Calculations on a wurtzite Al₀.₆₇Sc₀.₃₃N(0001) capacitor with short-circuited Pt(111) electrodes (8 cation planes thick, ordered alloy with zigzag chains of the rarer cation, fcc Pt strained to fit the film, abrupt single-domain model, with 1/3 N removed and 1/3 O added for each outermost cation at its top interface, polarized away from the top interface) with LDA on r2SCAN+rVV10 geometries (remark: the same calculation in HSE06 missed its lab check) yield an electron barrier Φe at the interface with negative bound polarization charge of 1.67 eV, a Schottky barrier for electrons ΦBn (P toward the contact) of 1.82 eV, a Schottky barrier for holes ΦBp (P away from the contact) of 1.15 eV and a hole injection barrier at the electrode to which the polarization points of 1.00 eV. With vdW-DF2, we obtain for H₂Se on unpassivated CoSi₂(111), Si-Co-Si trilayer-terminated (intact molecule, surface coverage 0.91 nm^-2) (remark: at best metastable, as a reacted form is lower in r2SCAN+rVV10) a min. d(Se–Co), adsorbate Se to surface Co of 2.57 Å. With rev-vdW-DF2//r2SCAN+rVV10, we obtain for hydroxylated β-Ga₂O₃(010) (5.8 terminal + 5.8 bridging OH per nm²) with adsorbed SiH₄ (intact molecule, surface coverage 0.73 nm^-2) (remark: not checked against measurements) an Ead (negative values indicate attraction to the surface) of -0.26 eV. With ωB97M-V/C-PCM//B3LYP-D4 with no outer waters, we obtain for [Al(H₂O)₆]³⁺(aq) + NO₃⁻(aq) ⇌ [Al(NO₃)(H₂O)₅]²⁺(aq) + H₂O (ligand, in any protonation state: nitrate) (remark: the same calculation in ωB97M-V/SMD missed its lab check) a decadic logarithm of the complexation constant at 25 °C of 6.8. Calculations on the [Cu(C₃H₂O₄)(OH)(H₂O)₂]⁻ anion in water (square pyramidal, doublet, ligand bound by 2 carboxyl O; ligand, in any protonation state: malonate) with ωB97M-V/SMD//B3LYP-D4 with no outer waters yield a lowest Wiberg bond index (WBI) among the Cu–carboxyl O bonds of 0.21, a max WBI(Cu–O_carboxyl) of 0.22, a Cu–hydroxido Wiberg BO of 0.32, a minimum Cu–water Wiberg bond order of 0.05 and a largest Cu–water Wiberg bond order of 0.14. With r2SCAN-D4//ωB97X-D3(BJ), we obtain for the gas-phase dissociative ionization e⁻ + CH3C≡CH → CH3CC + H⁺ + 2 e⁻ (parent molecule: propyne) a 0 K thermochemical limit for the reaction of 19.17 eV. With B3LYP-D4/C-PCM, we obtain for the intermediate in the aqueous oxidation of the Si-C bond of Si(OH)3-CH2SiH3 (a cluster model of SiC or SiCO) by peracetic acid (3 further explicit waters, etchant at 1 mol/L, multistep oxidation; at this point: adduct) a Si–C_LG distance (LG: leaving group) of 1.869 Å. With r2SCAN with semicore states, we obtain for an In atom (bonded to 6 O at 2.14 to 2.32 Å) in non-crystalline InGaZnO₄ (quenched, defect-free, sample ID 2) (remark: such values missed their lab check, which had only other elements; a learned potential made the glass) a QCC C_Q for In-115 of -94 MHz. With ωB97X-D3(BJ), we obtain for the transition state for the gas-phase abstraction reaction SiHCl₃ + CH₃ → SiHCl₂ + CH₃Cl (reaction path with spin multiplicity 2) a length of the breaking Si–Cl bond of 2.42 Å, a bond order (Mayer) of the Si–Cl bond undergoing cleavage of 0.66, a length of the forming C–Cl bond of 1.95 Å and a Mayer bond order of the forming C-Cl bond of 0.65. Calculations on the reaction Si-O + H2O → Si-OH + H-O of one molecule with one Si-O bond in a-SiO₂ after densification (site selected for a low-lying product state, Si–O distance 1.64 Å, first shell of 4 O for the attacked Si and 2 Si for the leaving O, Si–O–Si = 123°) with r2SCAN on r2SCAN+rVV10 geometries (remark: the same calculation in r2SCAN+rVV10 missed its lab check on reaction energies; the glass is a bond-switching model) yield a product-state energy with the free molecule plus empty glass as the zero of energy (negative = more stable) of -0.69 eV. Calculations on a free-standing (111) nanofilm (thickness 1.24 nm) of nickel silicide (NiSi₂) [Fm3̄m] (12-atomic-layer slab, Si-terminated on both sides, unrelaxed spacing of 0.78 Å to the subsurface Ni layer, ordered H adlayer (8 atoms/nm²) on the top surface, T = 300 K, transport along [101̄], projected onto atomic spheres) with r2SCAN yield a relative contribution of atomic layer 6 from the top (silicon) to the ballistic conductance of 3.1 %, a relative contribution of atomic layer 7 from the top (silicon) to the ballistic conductance of 5.1 %, a relative contribution of atomic layer 8 from the top (nickel) to the ballistic conductance of 13.7 %, a relative contribution of atomic layer 9 from the top (silicon) to the ballistic conductance of 4.1 %, a relative contribution of atomic layer 10 from the top (silicon) to the ballistic conductance of 3.2 % and a relative contribution of atomic layer 11 from the top (nickel) to the ballistic conductance of 20.3 %. Calculations on a substrate-free ZrO₂ film 6 cation layers thick, cut parallel to the (101) plane of the tetragonal P42/nmc crystal (indexed on a 3.6 × 3.6 × 5.2 Å cell, bare, doped with 1 Si for Zr per 45 Å² cell, dopants in the second cation layer) with r2SCAN+rVV10 (remark: not checked against measurements) yield an E_sol (α-cristobalite in, m-ZrO₂ out) of 0.734 eV per Si and a change in vacuum-level offset upon doping (face nearer the dopants minus far face) of 0.12 eV. With ωB97M-V//ωB97X-D3(BJ), we obtain for the gas-phase dissociative electron attachment e⁻ + WO2F2 → WOF2⁻ + O (remark: not checked against measurements) a 0 K thermochemical limit for the reaction of 5.34 eV. With r2SCAN, we obtain for an In atom (neighbours O at 2.09, 2.14, 2.20, 2.21 and 2.41 Å; nearest metal Zn at 3.12 Å; 2.09 Å from the defect) at an O vacancy (charge +1; the missing O was bonded to 2 In and 2 Zn; nearest metals Zn at 1.8 Å, In at 2.1 Å, Zn at 2.2 Å, In at 2.9 Å and Zn at 3.0 Å) in amorphous In-Zn-O with In:Zn = 1:3 (remark: not checked against measurements; a learned potential made the glass; it may ionize in a larger cell; this method's Ga and In couplings were 30 to 70% too small in two measured radicals; the isotropic part lacks core polarization; this form is never the stable one in HSE06) an a_iso(¹¹⁵In) of 1135 MHz, an A_min(¹¹⁵In) (hyperfine principal value of smallest magnitude) of 1095 MHz, a ¹¹⁵In hyperfine interaction along the principal axis of second-strongest coupling of 1098 MHz and a principal value of A(¹¹⁵In) with the largest magnitude of 1213 MHz. With PBEsol on rescaled r2SCAN geometries, we obtain for a free-standing (110) nanofilm (thickness 0.68 nm) of Ir [Fm3̄m] (5 layers of atoms, upper face decorated with ordered fluorine adatoms at an areal density of 9.5 nm⁻²) (remark: functionals differ widely on its moments) a max. site magnetic moment of 0.00 μB. Calculations on the gas-phase electron-impact dissociative ionization e + SiCl₃(NiPr₂) → SiCl₂(NiPr₂)⁺ + Cl + 2e with ωB97M-V//ωB97X-D3(BJ) (remark: not checked against measurements) yield a 0 K thermochemical limit for the reaction of 11.14 eV. With r2SCAN+rVV10 with PBEsol's Born charges and ε∞, we obtain for the 4-formula-unit SrTiO₃ perovskite supercell with 1 Zr substituted for Ti (coherent (001) film on SrVO₃, SG P4, axes apc ≤ bpc, monodomain, 0 K, const. strain) (remark: this method missed its lab check; for one orientation of the dopants; the cell is polar, so this may be a frozen ferroelectric's response; omits the quantum motion that keeps real SrTiO3 non-polar) a large-signal εr (E ⊥ film plane, ±1 MV/cm) of 41.3, an out-of-plane induced polarization at 1 MV/cm (stiffer sense) of 3.40 μC cm⁻² and an ESD (1 MV/cm, field normal to film, stiffer sense) of 1.67 J/cm³. Calculations on Mg at the B position (Mg_B) in zincblende BP [F4̄3m] with r2SCAN yield a d_min(Mg–P), q = 0 of 2.23 Å, an off-center displacement of Mg (charge state 0) of 0.05 Å, a d_min(Mg–P), q = -1 of 2.21 Å and an off-center displacement of Mg (charge state -1) of 0.02 Å. Calculations on interstitial N (Nᵢ) in wurtzite GaN [P6₃mc] (overall spin moment 1 μB when the defect charge is +2, 2 μB when it is +1) with DD-r2SCAN yield an offset ΔQ of the potential energy curve minima for charge states +2 and +1 of 2.42 amu^½ Å and a largest atom displacement on changing charge state, +2/+1 of 0.20 Å. With HSE06 ΔSCF on r2SCAN+rVV10 geometries, we obtain for a surface Ti atom (bonded to 5 O, and to N of the adsorbate; 1.1 Å below the adsorbate-free surface's top heavy atom) beside the adsorbed product of the step Hf(NMe2)4 → Hf(NMe2)3* + NMe2* on bare rutile TiO2(110) (coverage 0.87 per nm²) (remark: its lab check passed, but had no case like this; the product may have lower forms; less sure, as electrons probably drifted into a level that the hole pulls down; less sure for a transition metal in a compound) a Ti 2p3/2 CLS relative to the substrate component of 0.06 eV. Calculations on a H–Pt defect pair (Hᵢ–Pt_Si) in Si-I (overall spin moment 1 μB when the defect charge is 0, 0 μB when it is -1) with r2SCAN (remark: the spin is unsure; such values missed their lab check) yield an emission FWHM at 0 K for hole capture in charge state -1 of 0.09 eV. With PBE0-D3(BJ)//ωB97X-D3(BJ), we obtain for the gas-phase dissociative electron attachment e⁻ + ZnEt(NMe2) → Zn(NMe2)⁻ + C2H5 (remark: not checked against measurements) a 0 K thermochemical limit for the reaction of 1.50 eV. Calculations on migration of the O_C–V_C pair in 3C-SiC [F4̄3m] (path: the lowest for long-range travel, charge +2) with r2SCAN (remark: a rival form or path lies close; not checked against measurements) yield a lowest principal value of the elastic dipole difference, saddle point minus orientation-averaged ground state (positive = expansive) of -14.8 eV, an intermediate principal value of the saddle-point elastic dipole tensor relative to the orientation-averaged ground state (positive = expansive) of 14.8 eV and a max. principal value of the migration dipole tensor, transition state minus orientational average of the ground state (> 0 for expansion) of 20.3 eV. With r2SCAN+rVV10, we obtain for initially bare Pd(110), after adsorbing 2.3 Cl per nm² (0.86 nm² cell) (remark: from a provisional projection; its electronic state is in doubt; r2SCAN+rVV10's magnetism here may be an artefact) a ⟨ICOHP⟩ of intact Pd–Pd back bonds, before modification, surface Pd sites taking up 1 added Cl of -0.99 eV and a bond-averaged ICOHP for intact back bonds from surface Pd with 1 added Cl to neighboring Pd, after modification of -0.92 eV.